Relaxed structures from a DFT study of interstitial H near the interface of HfSiO4 on Si(001)

They can include metastable forms and reference structures, such as a clean host or a free molecule. Learned potentials proposed many of the starting structures, and made any amorphous part.

A periodic cell (H5Hf19O88Si123, charge +1), relaxed in r2SCAN:
235
Lattice="10.8885 0 0 0 10.8885 0 -1.2979 0.0441 32.6726" pbc="T T T"
O 3.579 6.819 0.049
O 9.234 1.444 0.123
O 1.193 3.948 0.052
Si 4.816 5.782 0.433
Si 0.24 5.234 0.453
Si 5.627 10.262 0.459
Si 8.091 2.513 0.617
Si 7.427 8.664 0.619
Si 10.34 0.366 0.677
Si 2.269 2.895 0.734
Si 2.55 7.93 0.729
Si 9.312 4.197 1.716
Si 6.473 1.258 1.762
Si 6.44 6.889 1.784
Si 3.832 4.161 1.893
Si 3.835 9.543 1.85
Si 9.184 9.586 1.871
Si 1.03 1.429 2.034
Si 1.094 6.737 2.056
Si 5.18 2.703 3.143
Si 7.877 5.506 3.076
Si 2.455 0.013 3.22
Si 10.55 8.19 3.212
Si 7.85 0.043 3.27
Si 10.567 2.864 3.274
Si 5.117 8.166 3.275
Si 2.496 5.441 3.377
Si 6.55 4.108 4.486
Si 3.792 1.404 4.566
Si 9.213 1.446 4.589
Si 9.177 6.837 4.553
Si 1.068 9.544 4.559
Si 6.49 9.553 4.61
Si 1.065 4.119 4.673
Si 3.809 6.846 4.687
Si 5.133 0.045 5.947
Si 10.6 0.055 5.904
Si 7.865 2.792 5.939
Si 5.205 5.449 5.931
Si 10.561 5.51 5.947
Si 2.428 2.729 5.97
Si 2.41 8.218 5.974
Si 7.85 8.189 5.953
Si 1.057 1.378 7.325
Si 6.503 1.419 7.284
Si 3.806 4.118 7.285
Si 9.222 4.139 7.321
Si 6.513 6.823 7.334
Si 1.036 6.86 7.306
Si 3.773 9.583 7.329
Si 9.234 9.579 7.266
Si 7.865 0.044 8.623
Si 2.427 5.492 8.623
Si -0.309 8.231 8.649
Si 2.414 0.039 8.702
Si -0.304 2.763 8.669
Si 5.157 2.773 8.65
Si 7.874 5.483 8.706
Si 5.134 8.201 8.676
Si 3.808 1.427 10.01
Si 9.195 1.396 10.013
Si 1.085 4.14 10
Si 3.75 6.843 10.03
Si 9.232 6.885 10.025
Si 1.044 9.551 10.044
Si 6.519 9.581 10.012
Si 6.489 4.12 10.05
Si -0.27 5.524 11.342
Si -0.338 0.029 11.361
Si 5.157 0.062 11.366
Si 7.826 2.729 11.402
Si 2.478 2.809 11.357
Si 5.12 5.498 11.393
Si 2.398 8.193 11.42
Si 7.864 8.228 11.397
Si 1.094 1.402 12.6
Si 9.228 4.157 12.628
Si 6.469 6.877 12.738
Si 3.803 9.589 12.711
Si 6.458 1.382 12.825
Si 3.801 4.15 12.809
Si 1.042 6.833 12.81
Si 9.206 9.586 12.787
Si -0.233 2.799 13.872
Si 2.413 0.074 14.002
Si 7.841 5.459 14.002
Si 5.14 8.278 14.13
Si 5.115 2.767 14.219
Si 2.442 5.505 14.189
Si -0.352 8.198 14.155
Si 7.818 10.897 14.19
Si 9.302 1.51 15.221
Si 1.034 4.053 15.396
Si 9.063 6.851 15.439
Si 1.107 9.596 15.396
Si 3.638 1.408 15.515
Si 6.556 4.15 15.501
Si 3.816 6.909 15.54
Si 6.495 9.527 15.675
Si -0.181 0.249 16.564
Si -0.507 5.321 16.563
Si 8.308 3.055 16.664
Si 5.585 5.913 16.697
Si 2.692 8.561 16.819
Si 4.867 10.806 16.823
Si 1.972 2.471 16.892
Si 7.282 7.576 16.884
O 9.338 4.226 17.282
O 0.838 1.31 17.372
O 3.815 9.658 17.535
H 9.871 10.442 17.584
O 0.344 6.16 17.668
O 8.013 2.067 17.92
O 5.333 0.815 18.124
H 5.228 5.518 18.083
O 2.025 8.257 18.295
O 2.32 2.988 18.393
O 7.56 7.561 18.508
H 9.561 5.214 19.23
Hf 0.562 7.161 19.317
O 3.143 0.619 19.645
Si 4.774 0.989 19.622
Hf 8.778 1.555 19.61
O -0.335 0.387 19.819
O 9.733 5.943 19.846
O 9.889 8.545 19.815
Hf 3.154 9.391 19.881
Hf 1.553 2.052 20.004
O 4.144 7.729 20.086
O 7.555 0.261 20.202
O 5.08 2.437 20.242
O -0.166 3.034 20.342
O 4.322 5.033 20.27
O 1.938 6.26 20.332
Hf 8.184 7.261 20.355
O 1.249 9.183 20.423
O 5.218 10.549 20.496
O 8.254 3.263 20.577
Si -0.257 9.814 20.551
Si 3.51 6.365 20.742
Si 4.244 3.609 21.031
O 2.704 3.147 21.122
O 7.6 8.964 21.295
Si 6.637 10.34 21.435
Si 9.595 3.417 21.451
O 6.997 6.21 21.67
O 1.397 0.91 21.938
O 3.19 9.748 22.065
O -0.701 9.988 22.099
O 9.496 1.984 22.348
O 3.646 6.571 22.322
O 9.301 7.3 22.298
O 9.873 4.642 22.415
O 7.038 0.634 22.54
O 4.91 3.861 22.524
O 5.768 9.299 22.647
Si 2.695 0.273 22.748
O 3.857 1.336 22.951
Si 8.019 1.706 23.232
Si 9.628 6.024 23.244
Hf 7.361 8.006 23.208
Hf 4.129 8.21 23.324
Hf -0.109 0.348 23.424
Hf 6.485 5.088 23.373
O 7.366 3.152 23.456
O 5.735 6.995 23.922
O 2.096 7.972 24.033
O 8.214 5.949 24.074
O 1.892 10.859 24.147
Hf 4.582 2.674 24.238
O 0.038 6.188 24.159
O 8.915 0.916 24.357
O 7.872 9.123 24.672
Si 1.354 6.783 24.873
O 5.772 1.307 24.975
O -0.202 9.965 24.998
O 5.58 4.401 25.18
O 2.43 5.601 25.17
O 4 9.171 25.174
O 3.004 3.063 25.354
Hf 1.796 9.37 25.791
Hf 8.887 10.26 25.856
Si 2.52 4.358 26.211
O 0.997 7.616 26.218
Si 5.949 1.087 26.552
Si 4.565 9.256 26.699
O 7.469 0.645 26.924
O -1.034 1.132 26.942
O 1.058 4.26 26.929
O 5.059 10.742 27.031
O 5.702 8.176 27.093
Hf 5.703 4.421 27.247
O 5.639 2.485 27.259
O 1.207 10.578 27.254
O 3.578 4.604 27.442
O 8.983 9.096 27.43
O 3.188 9.08 27.519
O 7.626 4.717 27.737
Si 0.223 0.75 27.834
O 1.146 1.999 28.384
O 5.173 6.15 28.648
Hf 8.417 1.091 28.694
Si 5.808 7.647 28.653
Hf 0.6 4.083 28.782
O 9.566 3.191 28.875
Si 8.477 8.862 28.942
O 3.56 0.837 29.048
Si 8.651 4.591 28.986
O -0.915 5.595 29.061
O 7.386 7.654 29.053
O -0.586 0.298 29.197
O 5.259 3.809 29.508
O 7.847 10.254 29.463
Si 2.33 1.686 29.566
O 1.624 5.704 29.637
O 4.911 8.575 29.6
Hf 3.669 5.044 29.709
Hf 3.352 9.784 29.699
O 7.159 2.063 29.769
O -1.075 8.503 29.846
O 2.417 3.298 29.885
O 1.627 8.762 29.938
O 7.727 4.535 30.326
Si 6.543 3.393 30.418
Hf 0.194 7.014 30.418
O 1.601 0.65 30.591
Hf 0.202 10.096 30.759
O 3.975 5.384 31.588
O 3.853 10.274 31.575
O -0.955 6.108 31.719
O 6.09 3.188 31.945
H 6.547 8.311 31.918
O -1.047 10.814 32.034
O 0.397 8.434 32.069
H 1.672 2.236 32.313

A periodic cell (H5Hf19O88Si123, charge +1), relaxed in r2SCAN:
235
Lattice="10.8885 0 0 0 10.8885 0 -1.2979 0.0441 32.6726" pbc="T T T"
O 9.247 1.432 0.142
O 1.21 3.937 0.063
O 3.599 6.817 0.076
Si 4.832 5.774 0.438
Si 0.258 5.225 0.453
Si 5.636 10.248 0.451
Si 8.107 2.505 0.631
Si 7.44 8.65 0.62
Si 10.353 0.351 0.687
Si 2.285 2.884 0.743
Si 2.557 7.927 0.727
Si 9.335 4.183 1.728
Si 6.487 1.24 1.765
Si 6.459 6.874 1.792
Si 3.851 4.149 1.899
Si 3.85 9.53 1.855
Si 9.196 9.569 1.877
Si 1.047 1.414 2.042
Si 1.11 6.726 2.059
Si 5.196 2.685 3.147
Si 7.895 5.489 3.084
Si 10.564 8.172 3.216
Si 2.472 10.885 3.226
Si 7.863 0.024 3.275
Si 10.585 2.846 3.285
Si 5.132 8.149 3.279
Si 2.511 5.426 3.38
Si 6.569 4.084 4.492
Si 3.812 1.383 4.572
Si 9.232 1.422 4.595
Si 9.197 6.816 4.56
Si 1.087 9.522 4.563
Si 6.508 9.531 4.616
Si 1.086 4.099 4.68
Si 3.829 6.823 4.692
Si 10.619 0.028 5.91
Si 7.883 2.765 5.946
Si 5.223 5.422 5.936
Si 5.152 0.021 5.953
Si 2.449 2.706 5.976
Si 10.581 5.487 5.953
Si 2.429 8.193 5.978
Si 7.87 8.165 5.96
Si 1.079 1.351 7.328
Si 6.526 1.387 7.294
Si 3.83 4.085 7.294
Si 9.244 4.11 7.324
Si 1.059 6.832 7.312
Si 6.534 6.795 7.337
Si 9.258 9.548 7.275
Si 3.794 9.556 7.333
Si 2.449 5.46 8.627
Si 7.889 10.899 8.633
Si -0.283 2.732 8.673
Si 5.178 2.735 8.664
Si 7.892 5.451 8.707
Si -0.286 8.198 8.66
Si 5.157 8.174 8.679
Si 2.436 10.898 8.707
Si 3.831 1.382 10.028
Si 9.221 1.364 10.018
Si 1.112 4.103 10.003
Si 3.776 6.81 10.028
Si 9.253 6.844 10.03
Si 6.547 9.54 10.023
Si 6.516 4.083 10.056
Si 1.069 9.523 10.05
Si -0.257 5.472 11.342
Si 5.19 0.016 11.385
Si 7.853 2.693 11.411
Si 2.497 2.769 11.367
Si 5.144 5.464 11.39
Si 2.427 8.157 11.418
Si 7.894 8.184 11.41
Si -0.311 10.889 11.369
Si 1.116 1.37 12.62
Si 9.261 4.101 12.65
Si 6.515 6.802 12.749
Si 3.833 9.533 12.728
Si 6.487 1.35 12.838
Si 3.834 4.114 12.805
Si 1.045 6.807 12.787
Si 9.232 9.557 12.788
Si -0.218 2.743 13.92
Si 2.454 0.041 14.001
Si 7.882 5.393 14.034
Si 5.224 8.227 14.145
Si 5.136 2.734 14.231
Si 2.41 5.434 14.15
Si -0.323 8.172 14.15
Si 7.856 10.866 14.2
Si 9.334 1.435 15.286
Si 1.042 4.021 15.434
Si 9.107 6.817 15.433
Si 3.677 6.987 15.429
Si 1.134 9.58 15.378
Si 3.666 1.381 15.513
Si 6.661 4.006 15.537
Si 6.524 9.518 15.691
H 4.34 5.902 16.419
Si -0.136 0.185 16.611
Si -0.492 5.302 16.606
Si 8.401 2.934 16.805
Si 4.894 10.802 16.837
Si 2.011 2.433 16.904
Si 5.898 5.759 16.855
Si 7.382 7.619 16.9
Si 2.679 8.597 16.855
O 9.355 4.207 17.26
O 0.899 1.259 17.361
O 3.843 9.649 17.504
H 9.981 10.317 17.626
O 0.332 6.181 17.687
O 5.359 0.814 18.126
O 8.227 2.017 18.105
H 5.486 5.445 18.245
O 2.031 8.242 18.296
O 2.368 2.971 18.383
O 7.65 7.564 18.51
Hf 0.572 7.165 19.341
O 3.149 0.64 19.628
Si 4.782 1 19.625
O 9.912 8.57 19.791
O -0.307 0.446 19.854
Hf 8.841 1.712 19.983
Hf 1.518 2.104 20.023
O 9.806 5.886 20.016
O 4.152 7.733 20.046
Hf 3.194 9.432 19.988
O 5.088 2.452 20.237
O -0.113 3.265 20.164
O 4.343 5.048 20.25
O 7.498 0.388 20.316
O 1.955 6.251 20.321
O 8.32 3.634 20.441
Hf 8.241 7.295 20.405
O 1.266 9.2 20.395
Si -0.232 9.842 20.541
O 5.194 10.541 20.499
Si 9.705 4.388 20.732
Si 3.528 6.379 20.727
Si 4.251 3.627 21.026
O 2.707 3.185 21.111
O 7.599 8.995 21.297
Si 6.619 10.367 21.471
O 7.043 6.229 21.667
O 1.393 0.95 21.907
O 9.332 1.664 22.114
O 3.173 9.77 22.089
O -0.637 9.913 22.097
O 9.943 4.731 22.306
O 3.641 6.601 22.302
O 9.298 7.363 22.352
O 4.91 3.89 22.514
O 5.735 9.247 22.629
O 6.915 0.579 22.673
Si 2.67 0.311 22.752
O 3.842 1.366 22.928
Si 8.026 1.675 23.14
Si 9.664 6.039 23.235
Hf 7.352 8.009 23.228
Hf -0.18 0.397 23.349
O 7.354 3.123 23.382
Hf 6.557 5.037 23.359
Hf 4.145 8.187 23.371
O 5.742 6.968 23.931
O 2.094 7.995 24.039
O 8.252 5.921 24.069
O 1.854 10.915 24.134
Hf 4.572 2.691 24.227
O 0.053 6.189 24.183
O 8.914 1.005 24.367
O 7.841 9.16 24.675
Si 1.35 6.819 24.894
O 5.676 1.308 25.029
O -0.232 10.022 24.974
O 5.624 4.386 25.176
O 2.448 5.662 25.216
O 3.982 9.226 25.186
O 3.005 3.112 25.345
Hf 1.754 9.43 25.758
Hf 8.868 10.33 25.826
Si 2.525 4.392 26.222
O 0.967 7.675 26.215
Si 5.913 1.104 26.595
Si 4.539 9.275 26.713
O 7.451 0.692 26.931
O 1.064 4.285 26.942
O -1.049 1.177 26.96
O 5.663 8.169 27.079
O 5.07 10.736 27.104
Hf 5.712 4.431 27.238
O 1.201 10.621 27.244
O 5.621 2.502 27.311
O 8.98 9.169 27.418
O 3.587 4.616 27.456
O 3.163 9.103 27.534
O 7.629 4.722 27.747
Si 0.212 0.781 27.837
O 1.141 2.021 28.401
Si 5.805 7.656 28.639
Hf 8.41 1.107 28.696
O 5.188 6.151 28.656
Hf 0.602 4.099 28.791
O 9.571 3.211 28.898
Si 8.475 8.894 28.921
Si 8.651 4.606 28.999
O 7.388 7.68 29.018
O 3.551 0.852 29.065
O -0.918 5.616 29.066
O -0.588 0.314 29.201
O 5.258 3.818 29.544
O 7.843 10.273 29.476
Si 2.322 1.701 29.582
O 1.625 5.721 29.647
O 4.909 8.577 29.598
Hf 3.679 5.052 29.709
Hf 3.351 9.787 29.68
O 7.171 2.081 29.796
O -1.08 8.515 29.831
O 2.414 3.313 29.902
O 1.622 8.774 29.936
O 7.727 4.558 30.341
Si 6.55 3.409 30.438
Hf 0.184 7.022 30.403
O 1.59 0.666 30.607
Hf 0.203 10.103 30.748
O 3.987 5.387 31.596
O 3.853 10.268 31.575
O -0.944 6.103 31.726
H 6.565 8.29 31.924
O 6.11 3.199 31.971
O -1.037 10.797 32.049
O 0.407 8.429 32.068
H 1.692 2.221 32.327

A periodic cell (H5Hf19O88Si123, charge -1), relaxed in r2SCAN:
235
Lattice="10.8885 0 0 0 10.8885 0 -1.2979 0.0441 32.6726" pbc="T T T"
O 9.247 1.418 0.145
O 1.206 3.918 0.073
O 3.59 6.805 0.067
Si 0.254 5.211 0.442
Si 4.828 5.76 0.406
Si 5.625 10.234 0.449
Si 8.109 2.496 0.628
Si 7.434 8.642 0.623
Si 10.349 0.332 0.686
Si 2.544 7.911 0.714
Si 2.287 2.872 0.751
Si 9.332 4.174 1.729
Si 6.481 1.233 1.759
Si 6.449 6.859 1.779
Si 3.837 9.515 1.849
Si 3.85 4.146 1.895
Si 9.188 9.56 1.884
Si 1.043 1.398 2.04
Si 1.101 6.714 2.052
Si 5.19 2.678 3.145
Si 7.886 5.48 3.081
Si 10.558 8.161 3.218
Si 2.465 10.872 3.228
Si 7.852 0.019 3.276
Si 10.581 2.834 3.284
Si 5.122 8.136 3.271
Si 2.505 5.419 3.377
Si 6.561 4.078 4.494
Si 3.804 1.377 4.571
Si 9.222 1.417 4.598
Si 9.187 6.808 4.561
Si 1.077 9.514 4.568
Si 6.495 9.523 4.612
Si 1.079 4.092 4.68
Si 3.819 6.817 4.691
Si 10.608 0.023 5.915
Si 5.213 5.419 5.938
Si 5.141 0.014 5.955
Si 2.44 2.7 5.979
Si 7.874 2.761 5.951
Si 10.573 5.48 5.957
Si 2.421 8.186 5.984
Si 7.858 8.161 5.96
Si 1.068 1.348 7.334
Si 6.512 1.385 7.298
Si 3.817 4.085 7.297
Si 9.234 4.107 7.332
Si 1.049 6.827 7.32
Si 6.524 6.793 7.343
Si 9.243 9.545 7.278
Si 3.783 9.551 7.34
Si 2.437 5.454 8.64
Si 7.875 10.898 8.639
Si -0.293 2.731 8.683
Si 5.165 2.739 8.666
Si 7.885 5.451 8.716
Si -0.299 8.197 8.664
Si 5.145 8.169 8.688
Si 2.424 10.895 8.714
Si 3.814 1.391 10.028
Si 9.206 1.364 10.027
Si 1.098 4.1 10.024
Si 3.763 6.807 10.042
Si 9.248 6.844 10.042
Si 6.531 9.542 10.031
Si 6.502 4.087 10.063
Si 1.051 9.522 10.059
Si 5.169 0.029 11.382
Si 7.84 2.697 11.417
Si 2.481 2.761 11.389
Si -0.261 5.48 11.369
Si 5.133 5.462 11.408
Si 2.405 8.155 11.426
Si 7.883 8.186 11.414
Si -0.327 10.892 11.383
Si 1.09 1.369 12.653
Si 9.241 4.108 12.665
Si 3.807 9.55 12.712
Si 6.473 1.353 12.839
Si 3.816 4.107 12.822
Si 1.056 6.797 12.826
Si 6.495 6.827 12.757
Si 9.222 9.552 12.802
Si -0.237 2.763 13.95
Si 7.858 5.405 14.044
Si 2.414 10.898 14.027
Si 5.158 8.242 14.114
Si 5.136 2.737 14.241
Si 2.454 5.457 14.199
Si -0.333 8.168 14.171
Si 7.836 10.87 14.201
Si 9.3 1.45 15.3
Si 9.087 6.822 15.448
Si 1.13 9.528 15.448
Si 3.644 1.368 15.503
Si 1.033 4.055 15.453
Si 3.851 6.862 15.51
Si 6.594 4.08 15.56
Si 6.488 9.512 15.654
Si -0.164 0.178 16.618
Si -0.495 5.34 16.661
Si 5.619 5.886 16.688
Si 8.338 2.985 16.792
Si 7.295 7.583 16.847
Si 2.729 8.452 16.849
Si 4.85 10.768 16.829
Si 1.989 2.428 16.888
O 9.347 4.211 17.251
O 0.86 1.267 17.373
O 3.822 9.598 17.473
H 9.929 10.326 17.625
O 0.305 6.223 17.746
O 5.279 0.775 18.128
O 8.125 2.067 18.086
H 5.244 5.531 18.078
O 2.216 7.99 18.313
O 2.362 2.938 18.37
O 7.572 7.654 18.451
Hf 0.654 7.078 19.484
O 3.051 0.545 19.635
Si 4.654 0.965 19.613
O -0.455 0.5 19.825
O 9.893 8.52 19.809
Hf 1.417 2.032 19.94
O 9.592 5.91 19.933
Hf 8.738 1.789 19.965
Hf 3.202 9.224 19.975
O -0.246 3.206 20.074
O 4.65 7.8 20.067
O 1.214 9.414 20.14
O 4.931 2.457 20.158
O 4.14 5.076 20.171
H 0.996 5.436 20.21
O 7.411 0.449 20.308
Hf 8.174 7.363 20.308
Si -0.289 9.873 20.444
O 8.239 3.684 20.468
O 5.13 10.551 20.518
Si 9.666 4.426 20.652
O 2.377 7.248 20.693
Si 3.866 6.558 20.777
Si 4.087 3.635 20.939
O 2.564 3.15 21.059
O 7.589 9.063 21.294
Si 6.567 10.398 21.437
O 6.925 6.355 21.635
O 1.333 0.956 21.887
O -0.645 9.933 22.032
O 9.227 1.714 22.141
O 3.123 9.722 22.09
O 9.952 4.742 22.23
O 9.257 7.366 22.335
O 4.813 3.879 22.402
O 4.182 6.479 22.366
O 5.712 9.259 22.633
Si 2.626 0.29 22.692
O 6.852 0.56 22.681
O 3.82 1.323 22.897
Si 7.907 1.701 23.158
Hf 6.275 5.252 23.241
Si 9.584 6.005 23.177
Hf 7.38 8.059 23.195
Hf -0.248 0.429 23.273
O 7.038 3.047 23.435
Hf 4.165 8.232 23.39
O 8.14 5.848 23.946
O 2.103 7.908 23.962
Hf 4.743 2.613 24.1
O 5.806 7.107 24.1
O 1.807 10.894 24.079
O -0.039 6.176 24.17
O 8.838 1.038 24.376
O 7.842 9.185 24.675
Si 1.306 6.769 24.829
O -0.269 10.038 24.928
O 5.655 1.164 25.048
O 5.558 4.457 25.144
O 2.389 5.6 25.16
O 3.921 9.239 25.216
O 3.147 3.087 25.257
Hf 1.684 9.428 25.657
Hf 8.845 10.366 25.799
Si 2.573 4.316 26.135
O 0.947 7.661 26.139
Si 5.882 1.068 26.615
Si 4.492 9.268 26.74
O 1.113 4.163 26.883
O 7.426 0.676 26.97
O -1.054 1.179 26.963
Hf 5.708 4.431 27.14
O 5.632 8.165 27.078
O 1.206 10.612 27.175
O 5.042 10.714 27.178
O 5.614 2.503 27.27
O 3.59 4.601 27.413
O 8.979 9.195 27.407
O 3.145 9.061 27.591
O 7.633 4.697 27.703
Si 0.215 0.746 27.809
O 1.132 1.974 28.411
O 5.203 6.117 28.628
Si 5.803 7.629 28.622
Hf 8.417 1.078 28.697
Hf 0.612 4.067 28.726
O 9.574 3.189 28.876
Si 8.477 8.882 28.898
Si 8.647 4.582 28.954
O -0.916 5.592 29.024
O 7.392 7.665 28.983
O 3.52 0.814 29.108
O -0.574 0.251 29.172
O 7.854 10.247 29.5
Si 2.293 1.672 29.608
O 5.235 3.773 29.562
O 1.619 5.697 29.595
O 4.92 8.52 29.625
Hf 3.687 5.019 29.658
Hf 3.357 9.732 29.665
O 7.178 2.056 29.797
O -1.081 8.478 29.808
O 2.396 3.293 29.887
O 1.615 8.749 29.944
O 7.723 4.543 30.301
Si 6.55 3.391 30.421
Hf 0.179 6.986 30.369
O 1.545 0.67 30.653
Hf 0.193 10.076 30.745
O 3.965 5.382 31.561
O 3.844 10.238 31.576
O -0.944 6.068 31.704
H 6.565 8.289 31.926
O 6.131 3.198 31.966
O -1.057 10.766 32.044
O 0.385 8.398 32.059
H 1.703 2.215 32.339

A periodic cell (H5Hf19O88Si123, charge -1), relaxed in r2SCAN:
235
Lattice="10.8885 0 0 0 10.8885 0 -1.2979 0.0441 32.6726" pbc="T T T"
O 9.236 1.432 0.145
O 1.196 3.94 0.065
O 3.58 6.83 0.063
Si 0.247 5.232 0.45
Si 4.815 5.786 0.42
Si 5.629 10.265 0.483
Si 8.098 2.509 0.627
Si 7.428 8.661 0.634
Si 10.345 0.353 0.685
Si 2.274 2.888 0.743
Si 2.536 7.937 0.72
Si 9.322 4.189 1.725
Si 6.484 1.253 1.78
Si 6.44 6.879 1.788
Si 3.84 4.16 1.892
Si 3.833 9.532 1.861
Si 9.189 9.576 1.884
Si 1.035 1.418 2.042
Si 1.101 6.729 2.059
Si 5.182 2.697 3.148
Si 7.878 5.493 3.08
Si 10.554 8.175 3.218
Si 2.457 10.889 3.229
Si 7.857 0.031 3.284
Si 10.571 2.85 3.285
Si 5.115 8.15 3.282
Si 2.5 5.429 3.381
Si 6.555 4.093 4.494
Si 3.799 1.391 4.569
Si 9.221 1.43 4.604
Si 9.181 6.821 4.557
Si 1.072 9.526 4.566
Si 6.493 9.535 4.617
Si 1.072 4.104 4.68
Si 3.814 6.827 4.697
Si 10.607 0.031 5.915
Si 7.866 2.774 5.949
Si 5.209 5.428 5.941
Si 5.135 0.028 5.952
Si 2.436 2.709 5.976
Si 10.564 5.492 5.952
Si 2.412 8.198 5.982
Si 7.855 8.169 5.96
Si 1.071 1.351 7.33
Si 6.504 1.397 7.295
Si 3.813 4.092 7.295
Si 9.228 4.118 7.326
Si 1.038 6.839 7.314
Si 6.522 6.799 7.341
Si 3.778 9.563 7.334
Si 9.241 9.552 7.276
Si 7.87 0.017 8.628
Si 2.428 5.464 8.626
Si 2.424 0.013 8.717
Si -0.295 2.734 8.662
Si 5.157 2.745 8.668
Si 7.88 5.458 8.718
Si -0.305 8.203 8.668
Si 5.14 8.178 8.675
Si 3.812 1.396 10.039
Si 9.209 1.369 10.004
Si 1.091 4.103 9.998
Si 3.756 6.816 10.022
Si 9.239 6.85 10.048
Si 6.526 9.549 10.015
Si 6.497 4.09 10.062
Si 1.054 9.523 10.059
Si 5.179 0.027 11.382
Si 7.85 2.694 11.4
Si 2.467 2.779 11.378
Si -0.265 5.467 11.351
Si 5.118 5.475 11.39
Si 2.412 8.152 11.425
Si 7.862 8.198 11.411
Si -0.334 10.897 11.365
Si 1.071 1.385 12.63
Si 9.233 4.108 12.657
Si 6.464 6.84 12.75
Si 3.819 9.547 12.714
Si 6.51 1.341 12.828
Si 3.806 4.127 12.807
Si 1.061 6.767 12.8
Si 9.211 9.565 12.786
Si 2.417 0.035 13.978
Si -0.264 2.751 13.953
Si 7.829 5.412 14.01
Si -0.35 8.135 14.098
Si 5.168 2.753 14.168
Si 2.446 5.455 14.22
Si 5.149 8.238 14.156
Si 7.858 10.866 14.239
Si 1.1 9.512 15.316
Si 3.712 1.388 15.409
Si 9.299 1.467 15.367
Si 1.033 4.01 15.449
Si 9.062 6.825 15.399
Si 6.572 4.093 15.525
Si 3.818 6.874 15.57
Si 6.525 9.476 15.701
Si -0.1 0.148 16.569
Si -0.535 5.316 16.568
Si 5.604 5.874 16.707
Si 2.081 2.378 16.825
Si 8.276 3.018 16.816
Si 2.675 8.56 16.803
Si 4.878 10.794 16.771
Si 7.326 7.52 16.931
O 1.179 1.022 17.139
O 9.262 4.282 17.221
O 3.81 9.662 17.432
O 0.232 6.234 17.659
H 10.057 10.361 17.669
O 5.299 0.854 18.038
H 5.24 5.46 18.083
O 7.987 2.199 18.155
O 2.396 2.888 18.322
O 1.969 8.331 18.264
O 7.654 7.483 18.54
H -0.273 2.259 18.564
Hf 0.547 7.162 19.328
Si 4.808 1.017 19.569
O 3.212 0.577 19.678
Hf 9.151 1.911 19.77
O 9.853 8.596 19.805
O -0.048 0.391 19.882
Hf 1.458 2.097 19.945
Hf 3.107 9.389 19.93
O 8.059 0.251 20.013
O 4.146 7.74 19.971
O 2.001 6.173 20.11
O 5.146 2.466 20.175
O 4.416 5.051 20.225
O 9.874 5.958 20.174
O 8.472 3.707 20.435
Hf 8.233 7.315 20.45
O 5.483 10.651 20.39
O 0.081 3.42 20.546
O 1.23 9.001 20.474
Si 3.532 6.36 20.621
Si -0.21 9.808 20.556
Si 9.794 4.47 20.922
O 2.761 3.138 21.035
Si 4.274 3.614 20.965
Si 7 10.565 21.061
O 7.422 8.996 21.309
O 7.011 6.245 21.708
O 1.416 0.972 21.924
O 3.159 9.75 22.005
O 9.457 1.714 22.06
O -0.649 9.916 22.103
O 3.505 6.583 22.199
O 7.048 0.638 22.375
O 4.907 3.863 22.486
O 9.832 4.827 22.498
O 9.19 7.445 22.455
Si 2.69 0.271 22.703
O 3.868 1.312 22.923
O 5.517 9.123 22.934
Si 8.108 1.716 23.009
Hf -0.15 0.429 23.29
O 7.406 3.132 23.301
Hf 6.548 5.016 23.333
Hf 7.115 8.037 23.27
Si 9.529 6.154 23.381
Hf 4.005 8.037 23.436
O 5.585 6.797 23.961
O 1.899 7.992 24.037
O 1.879 10.871 24.099
Hf 4.537 2.679 24.165
O 8.117 5.985 24.186
O 8.887 0.985 24.28
O -0.125 6.249 24.398
O 7.77 9.132 24.726
O 5.741 1.361 24.955
Si 1.243 6.839 24.979
O -0.243 10.048 24.965
O 5.624 4.319 25.175
O 2.377 5.685 25.215
O 2.979 3.13 25.314
O 3.813 9.097 25.284
Hf 1.678 9.454 25.725
Hf 8.832 10.339 25.759
Si 2.507 4.4 26.2
O 0.985 7.695 26.329
Si 5.906 1.113 26.52
Si 4.471 9.279 26.752
O 7.421 0.665 26.909
O 1.059 4.28 26.949
O -1.071 1.203 26.95
O 4.988 10.779 26.971
O 5.64 8.222 27.128
Hf 5.706 4.409 27.19
O 1.203 10.652 27.237
O 5.62 2.484 27.3
O 3.583 4.625 27.43
O 8.983 9.21 27.399
O 7.619 4.712 27.739
O 3.178 9.131 27.69
Si 0.191 0.795 27.82
O 1.129 2.022 28.406
Hf 8.385 1.093 28.662
O 5.177 6.16 28.659
Si 5.794 7.669 28.668
Hf 0.594 4.095 28.792
O 9.564 3.214 28.896
Si 8.471 8.9 28.888
Si 8.64 4.605 28.988
O 7.391 7.68 29.003
O 3.555 0.843 29.097
O -0.93 5.619 29.065
O -0.608 0.318 29.186
O 5.242 3.807 29.546
O 7.829 10.267 29.468
Si 2.315 1.694 29.58
O 1.615 5.72 29.648
Hf 3.68 5.054 29.685
O 4.931 8.565 29.685
Hf 3.35 9.771 29.714
O 7.17 2.076 29.788
O -1.085 8.517 29.808
O 2.409 3.309 29.896
O 1.608 8.761 29.982
O 7.715 4.556 30.333
Si 6.541 3.402 30.425
Hf 0.176 7.026 30.394
O 1.569 0.664 30.605
Hf 0.178 10.104 30.731
O 3.972 5.399 31.582
O 3.85 10.301 31.614
O -0.955 6.105 31.722
H 6.551 8.312 31.935
O 6.105 3.194 31.962
O -1.051 10.803 32.043
O 0.362 8.437 32.08
H 1.677 2.224 32.326
